one-shot HSE06 on r2SCAN+rVV10 orbitals and geometries gives a free-standing (010) slab of polar orthorhombic (Pca21) HfO2 with 6 cation layers (polar axis along c, 2 HF adsorbed on each surface per 26 Å² cell) (remark: not checked against measurements; sensitive to the arrangement of H) a change in ionisation energy from the bare film (from the bulk band edge, mean of both faces) of 0.03 eV. one-shot HSE06 on r2SCAN+rVV10 orbitals and geometries predicts that a free-standing (111) slab of polar orthorhombic (Pca21) Hf0.5Zr0.5O2 with 5 cation layers (c as the polar axis, Hf and Zr alternating plane by plane, 1 O removed from each face of the 45 Å² slab cell with 2 Cl added for each one) (remark: not checked against measurements; it may have no barrier to the lower form; only metastable) has a change in ionisation energy from the bare film (from the bulk band edge, mean of both faces) of 0.59 eV. r2SCAN+rVV10 gives a slab model of the tetragonal ZrO2 (110) surface (P42/nmc, free-standing, 4 cation layers) (2 adsorbed H2O per face per 26 Å² surface unit cell, indices based on a 3.6 × 3.6 × 5.2 Å unit cell) (remark: not checked against measurements; the bare film was held to its symmetry; sensitive to the arrangement of H) a change in ionisation energy from the bare film (from the bulk band edge, mean of both faces) of -2.20 eV.